amorphous ternary oxide containing indium and zinc in a mole ratio of 1 to 1, O atom (neighbours Zn at 1.91 Å (which has 4 O), Zn at 2.02 Å (5 O), Zn at 2.06 Å (4 O), In at 2.23 Å (6 O)), pristine, quenched model 4, 1 eV broadening, energies calibrated against the measured ZnO peak | LAK with a full core hole on r2SCAN geometries (remark: such values missed their lab check; a learned potential made the glass) | O K-edge absorption threshold (taken at a cross-section of 0.25 Mb): 531.67 eV | center of gravity of the O K-edge absorption from 528 to 548 eV: 538.46 eV | position of the 1st of 2 absorption peaks at the O K edge: 534.6 eV | O K-edge absorption peak energy (2nd of 2 peaks): 543.9 eV
non-crystalline In–Ga–Zn oxide with [In]:[Ga]:[Zn] = 2:1:1, O atom (bonded to 1 In and 2 Ga; to 1 In, 2 Ga and 1 Zn without the defect; 2.46 Å from the defect) at an O vacancy holding two H (charge +2; as one H on metal and a hydroxyl; the missing O was bonded to 1 In, 1 Ga and 1 Zn; nearest metals Ga at 1.8 Å, Zn at 2.1 Å, In at 2.1 Å, Ga at 3.0 Å and Zn at 3.6 Å) | r²SCAN (remark: not checked against measurements; a learned potential made the glass; includes a lasting rearrangement of the glass; without the cell's charged background, about 0.2 eV higher per unit of positive charge; with the core hole its sign may differ) | initial-state O 1s core-level binding energy shift relative to the O average in the defect-free film: 0.33 eV | initial-state oxygen 1s core-electron binding energy minus that of the same atom without the defect: 0.14 eV
Mo cluster of 6 atoms on the Si(111) surface, each top Si site bearing a single CH3, most stable cluster geometry obtained, surface reaction not included | HSE06+D3(BJ)//r2SCAN+rVV10 (remark: the same calculation in r2SCAN+rVV10 missed its lab check; an atom lies within the surface; includes the cost of raising sunken adatoms to the surface; rests on an intact structure that is metastable against reacting with the surface) | energy gain per atom on clustering of isolated adatoms (positive if clustering is favorable): 0.62 eV
non-crystalline In–Ga–Zn oxide with [In]:[Ga]:[Zn] = 2:1:2, O atom (bonded to 2 In, 1 Ga and 1 Zn; 2.38 Å from the defect) at an O vacancy holding one H (charge +1; as H on metal; the missing O was bonded to 1 In, 1 Ga and 1 Zn; nearest metals Ga at 1.6 Å, Zn at 2.0 Å, In at 2.4 Å, Zn at 3.5 Å and Zn at 3.7 Å) | LAK on r2SCAN geometries (remark: such values missed their lab check; a learned potential made the glass) | NQCC C_Q for ¹⁷O: 2.44 MHz
wurtzite AlN containing 16.7 at.% scandium relative to total cations, (0001) film, biaxial strain ε = -1%, one Al40Sc8N48 quasirandom cell, lowest-lying unconstrained +P to −P path found, 48 f.u. | HSE06 on r2SCAN+rVV10 geometries (remark: not checked against measurements) | energy barrier for polarization reversal: 78.8 meV per formula unit
fluorinated α-Al2O3(1-102), with 8.2 terminal F and 8.2 bridging F per nm², recoil ejection of AlF from the surface, kick along the outward normal to the group AlF as a whole with ligands that it shared with its neighbours, which has 5 Al-O and 2 F-Al bonds to the surface and whose Al lies 3.19 Å below the highest atom, 1.22 nm² cell at 0 K | PBEsol on r2SCAN geometries (remark: not checked against measurements) | rigid separation energy of neutral AlF from the surface (no atoms relaxed): 14.00 eV
β-trisilicon tetranitride, O on the N site next to a N vacancy defect, energetically preferred configuration in each charge state | r²SCAN (remark: not checked against measurements) | charge-state -1 relaxation volume, Fermi level pinned to the valence band edge: 0.4 Å^3 | charge-state -1 relaxation volume, Fermi level pinned to the conduction band edge: -1.9 Å^3
surface reaction cyclo[C(C(CH)(CH2))CCHC(CH3)CHCH](a) → cyclo[C(C(CH)(CH2))CCHC(CH2)CHCH](a) + H(a) on the Ru(10-15) facet | rev-vdW-DF2 | C-H separation at the saddle point for the dissociating bond: 1.54 Å | abs(ν_imag) at the TS, rigid slab: 916 cm^-1 | net Bader charge of the adsorbate at the transition state: -1.26 e | ZPE difference between transition state and initial state: -0.15 eV
tantalum disilicide in P6222, vacancy-assisted Ag migration, on the Si sublattice, in a pair with one Si vacancy | PBEsol on r2SCAN geometries (remark: not checked against measurements; activation energies built on it missed their lab check) | Em along [001]: 0.89 eV | upper bound on the 3D migration barrier: 1.11 eV | highest saddle-point energy for solute jumps, relative to the most stable solute–vacancy pair: 0.71 eV
β-ZrF4(100) with one added ZrF4 unit, reaction ZrCl* + 3 F* → ZrF3Cl(g) at the added Zr atom (originally bonded to 6 F), 1.54 nm² cell | r2SCAN+rVV10 (remark: not checked against measurements) | energy required for desorption of the etch product: 1.96 eV
rutile TiO2, (001) film strained 25% of the way to the lattice of RuO2, space group P42/mnm, the ideal rutile cell's axes a ≤ b | GGA-PBEsol (remark: the same calculation in r2SCAN+rVV10 missed its lab check; r2SCAN+rVV10 missed a lab check of how strain shifts anatase's soft mode; undoped rutile TiO2 comes out much too soft) | soft-mode frequency along the a axis: 103 cm^-1 | b-axis soft-mode frequency: 103 cm^-1 | c-axis soft-mode frequency: 77 cm^-1 | soft-mode fraction of the ionic dielectric tensor component ε_ion,aa: 0.99 | proportion of the ionic dielectric response along b arising from the soft phonon: 0.99 | soft-mode dielectric strength normalised to the sum over all polar phonons (E ∥ c): 1
the reaction Mo((CH3)3CN)2(N(CH3)2)2* → Mo(CH3C(CH2)(CH3)N)((CH3)3CN)(N(CH3)2)2* + H* on Mo(110) precovered with 2.3 (CH3)3CN per nm², 1.75 nm² cell | rev-vdW-DF2 (remark: this method missed its lab check on clean surfaces' barriers) | activation energy from the adsorbed reactant: 0.56 eV | ETS − E(gas-phase reactant): -1.07 eV | ΔETS relative to the clean surface (gas-phase reference for both): 2.85 eV
InAgLi2 in F-43m, (110)-oriented single crystal, current direction [1-10], completely diffuse boundary scattering at the surfaces | r2SCAN + a Boltzmann size-effect model (remark: not checked against measurements; its bulk resistivity comes from a calculation that missed its lab check) | square-wire resistivity at 295 K and 5 nm linewidth: 27.9 μΩ-cm | square-wire resistivity at 295 K and 10 nm linewidth: 17.6 μΩ-cm | square-wire resistivity at 295 K and 20 nm linewidth: 12.4 μΩ-cm
electron-induced fragmentation of gas-phase NbCl into Cl⁺, a neutral niobium atom and 2 outgoing electrons | PBE0-D3(BJ)//ωB97X-D3(BJ) (remark: not checked against measurements) | 0 K thermochemical threshold energy: 17.43 eV
wurtzite GaN with Sc on 41.7% of the cation sites, stress-free, one quasi-random Ga28Sc20N48 cell, uniform polarization reversal through the layered hexagonal structure | HSE06 on r2SCAN+rVV10 geometries | calculated band gap (at the transition state): 2.84 eV
Pt(CH2CHCH2)2(ads) → Pt(CH2CHCH2)(ads) + CH2CHCH2(ads) on PtSi(011) with Si termination, axes b < a < c | RPBE//rev-vdW-DF2 | activation energy from the adsorbed reactant: 0.40 eV | ETS − E(gas-phase reactant): -2.01 eV
the reaction Al(N(CH3)2)2* + CoCl2* → Al(N(CH3)2)2Cl* + CoCl* on Al/Co-terminated CoAl(110) | rev-vdW-DF2 | Co-Cl separation at the saddle point for the dissociating bond: 2.65 Å | transition-state Al–Cl distance for the bond being formed: 2.43 Å | abs(ν_imag) at the TS, rigid slab: 21 cm^-1 | net Bader charge of the adsorbate at the transition state: -1.00 e | ZPE difference between transition state and initial state: -0.02 eV
reaction [Hg(OH)2(H2O)](aq) ⇌ [Hg(OH)3]⁻(aq) + H⁺(aq) | ωB97M-V/SMD//B3LYP-D4 with 12 explicit outer waters plus a DLPNO-CCSD(T) correction found without them (remark: the same calculation in ωB97M-V/SMD missed its lab check; the method's mean absolute error on like measurements is 1.9 log units) | dissociation constant (pKa, 25 °C): 14.7
w-Al0.833Mg0.083Zr0.083N with a 180° domain wall on (10-10), inversion boundary IDB* with zigzag structure, one sample of random alloy disorder on 216 sites | PBEsol on r2SCAN+rVV10 geometries (remark: not checked against measurements) | domain wall energy: 201 mJ/m²
wurtzite AlN with Zn on 8.33% of the cation sites and V on 4.17% of the cation sites, stress-free, one quasi-random Al42Zn4V2N48 cell, lowest unconstrained path found for polarization reversal in 48 formula units | r2SCAN+rVV10 | VTS per cation: 21.44 Å^3 | ratio of lattice constants c/a at the transition state: 1.612 | calculated band gap (at the transition state): 1.44 eV
bare Co(0001) slab, reaction Ru(tmm)(CO)3 → C7H5O3Ru* + H* (by C-H scission; Ru(tmm)(CO)3 = tricarbonyl(trimethylenemethane)ruthenium) at a full inhibitor layer of (dimethylamino)trimethylsilane (bound by SiMe3(NMe2) → SiC5H14N* + ½ H2; 2.0 per nm²), less one molecule per cell,, A = 1.47 nm², P = 10 Pa | transition-state theory on r2SCAN+rVV10 (remark: not checked against measurements; an unconfirmed saddle; assumes that the H is carried off; no path to this product was searched; with estimated vibrations) | log10 of the net turnover frequency in s⁻¹ at 150 °C, neglecting competing reactions: 4.0 | log10 of the net turnover frequency in s⁻¹ at 250 °C, neglecting competing reactions: 4.2 | log10 of the net turnover frequency in s⁻¹ at 350 °C, neglecting competing reactions: 4.1
acac ligand detachment from Rh(acac)3* to give Rh(acac)2* + acac* on Rh(111) with O preadsorbed at 5.1 × 10¹⁴ atoms/cm², 1.57 nm² cell, acac: acetylacetonate | harmonic transition-state theory on r2SCAN+rVV10//rev-vdW-DF2 (remark: the same calculation in rev-vdW-DF2 missed its lab check on clean surfaces' barriers; the energy of spin polarization is rev-vdW-DF2's; any barrier to entering the layer is left out; DFT didn't follow the whole path; the slab's lower magnetic state isn't used; may be too fast, as any rise to the separated fragments isn't counted) | log10 of the probability of reaction per impinging gas molecule at 300 °C, provided the layer does not block it: -0.1
NH3 adsorbed on amorphous SiO2 with 4.1 F per nm², undissociated, 0.69 molecules/nm² | RPA+rSE@PBEsol//r2SCAN+rVV10 (remark: not checked against measurements; one small patch, and a learned potential made the glass; the surface is metastable, as it has a lower form) | adsorption energy E_ads (negative = exothermic): -0.59 eV
amorphous Si4O5N2, one H2O molecule, at one cell's lowest site, centred 2.26 Å from the nearest atom of the undisturbed glass, closest contact H to O 2.05 Å | r2SCAN on r2SCAN+rVV10 geometries (remark: not checked against measurements; a learned potential made the glass; for the intact gas, which may also react with the glass) | energy of solution from the gas phase (negative if energetically favourable): -0.57 eV
non-crystalline In–Ga–Zn oxide with [In]:[Ga]:[Zn] = 1:3:2, O atom (bonded to 1 In, 1 Ga and 1 Zn at 1.82 to 2.12 Å), melt-quench model no. 3, without defects | r2SCAN with semicore states (remark: such values missed their lab check; a learned potential made the glass) | NQCC C_Q for ¹⁷O: 5.63 MHz
non-crystalline In–Ga–Zn oxide with [In]:[Ga]:[Zn] = 2:2:1, O atom (bonded to 3 In; 3.60 Å from the defect) at interstitial H (charge -1; as a hydroxyl; nearest metals In at 2.6 Å, In at 2.8 Å, In at 2.9 Å, Ga at 3.0 Å and In at 3.1 Å) | HSE06 on r2SCAN geometries (remark: such values missed their lab check; a learned potential made the glass; the structure isn't a minimum in HSE06; metals trap two of the electrons, and in HSE06 such forms are almost never as stable as charge +1; includes a lasting rearrangement of the glass) | NQCC C_Q for ¹⁷O: 5.34 MHz
Zn-Nb co-doped wurtzite GaN with 4.17% Zn and 2.08% Nb on the cation sites, zero external stress, random alloy modelled by one Ga45Zn2NbN48 SQS | r2SCAN+rVV10 | crystal density: 6.123 g/cm^3 | effective polar phonon frequency perpendicular to c: 545 cm^-1 | effective frequency of polar phonons polarised along c: 518 cm^-1
a-InGaZnO4 (low density, 4.75 g/cc), Ga atom (bonded to 4 O; 3.90 Å from the defect) at an O vacancy holding one H (charge -1; as H on metal; the missing O was bonded to 1 In and 2 Ga; nearest metals Ga at 1.6 Å, Ga at 1.8 Å, In at 2.3 Å, Zn at 3.2 Å and Zn at 3.2 Å) | LAK on r2SCAN geometries (remark: such values missed their lab check; a learned potential made the glass; metals trap two of the electrons, and in HSE06 such forms are almost never as stable as charge +1; the sign means little, as η is near 1) | ⁷¹Ga quadrupole coupling constant (C_Q): 12.7 MHz
4H-SiC in P63mc, C on Si's site next to interstitial O, 4H polytype, charge 0, on the Si site with 4 C at 1.88 to 1.89 Å and the C site with 4 Si at 1.88 to 1.90 Å, atom: C with 4 C at 1.56 to 1.70 Å, part of the defect | r²SCAN | net Bader charge on C in the ground state: 0.08 e
atomic S adsorbed on Ir(111), with a quarter layer of O in fcc hollows (2×2), surface concentration 0.98E14 cm-2 | r2SCAN+rVV10 | shortest bond from adsorbate S to surface Ir: 2.28 Å
the aqueous conversion of [Ni(C6H4O2)(H2O)4] (octahedral, triplet, ligand bound by 2 phenolic O) to [Ni(C6H4O2)(H2O)3] (square pyramidal, triplet, ligand bound by 2 phenolic O), balanced by liquid water; ligand, in any protonation state: catecholate | r2SCAN-D4/SMD//B3LYP-D4 with no outer waters (remark: not checked against measurements; a structure keeps a stray imaginary mode) | standard Gibbs energy change (ΔG°, 25 °C): 15.9 kJ/mol
parallel bilayer of PtS2 on H-MoTe2 in AbA AbC stacking, bottom-up stacking notation, uppercase anions, strained into a commensurate 1×1 cell | optB86b-vdW (remark: not checked against measurements) | electrostatic potential jump from the vacuum below to the vacuum above: -159.7 mV